DFT results

| crystal | symmetry | case | method | remark | surface energy per unit area [J/m2] |
|---|---|---|---|---|---|
| BaAg4Zn4 | I4/m | (101) surface, 8.1 Å film | DFT (r2SCAN) | doubtful: the cell, or its vacuum, may be too small for this result | 0.8 |